## single Al adatom on a free monolayer of MoS2, with one top S in 16 missing, no reaction with the surface
PBEsol results
remark: the same calculation in r2SCAN+rVV10 missed its lab check
energy required to remove the adatom from the surface to vacuum as a free atom: 2.96 eV